Calculated properties

According to WC, intermetallic Fe₁₄CoNi in #139 (remark: doubtful: it includes the strain energy of another functional's geometry) has a Fe₇Co–Fe₇Ni mixing energy (P4/mmm endmembers as reference) of -0.150 meV/atom.